| compound | symmetry | functional | bulk modulus [GPa] |
|---|---|---|---|
| BaPbS4 | C2 | r2SCAN | 37 |